Computed values

NbFeIrAl [F-43m], neutral iridium vacancy defect, 32-atom simulation cell, with respect to the elemental phases by r2SCAN => formation energy 2.81 eV
hexagonal lithium cadmium borate, neutral lithium on the cadmium site, 36-atom simulation cell, with respect to the elemental phases by r²SCAN+rVV10 (remark: doubtful: it includes the strain energy of another functional's geometry) => formation energy 0.40 eV
Ac2MnNiO6 [C2/m], neutral nickel vacancy defect, 40-atom simulation cell, with respect to the elemental phases by r2SCAN => formation energy 3.79 eV
NbOBr3 [P-421m], neutral Nb vacancy, 40-atom cell, from the pure elements by HSE06+D3(BJ) (remark: doubtful: it includes the strain energy of another functional's geometry) => formation energy 8.86 eV